Computed values

compound  system  method  net spin on all the Mg atoms [electrons]  net spin on all the O atoms [electrons]  net spin on all the Pd atoms [electrons]
rock salt MgO  substitutional Pd impurity at the Mg site, charge +1, spin 1/2, about D4h symmetry  HSE06 hybrid DFT  0.01  0.38  0.61